Calculated properties

At the ωB97M-V//ωB97X-D3(BJ) level, the gas-phase dissociation NbCl5(NMe3)⁻ → NbCl4(NMe3) + Cl⁻ (remark: not checked against measurements) shows a 0 K dissociation energy of 2.13 eV.